Calculated properties

Calculations on Co (space group P6_3/mmc, no. 194) ([0001] tensile test at a constant confining pressure of 4 GPa, other stresses relaxed, stress and strain measured from the hydrostatically compressed state) with GGA-PBEsol (remark: past the first instability in PBEsol) yield an interatomic distance for the most elongated Co–Co neighbor pair under 12.5% tensile strain of 2.617 angstrom, an interatomic distance for the most elongated Co–Co neighbor pair under 15% tensile strain of 2.657 angstrom, an interatomic distance for the most elongated Co–Co neighbor pair under 17.5% tensile strain of 2.697 angstrom, an interatomic distance for the most elongated Co–Co neighbor pair under 20% tensile strain of 2.738 angstrom, an interatomic distance for the most elongated Co–Co neighbor pair under 22.5% tensile strain of 2.779 angstrom and an interatomic distance for the most elongated Co–Co neighbor pair under 25% tensile strain of 2.821 angstrom.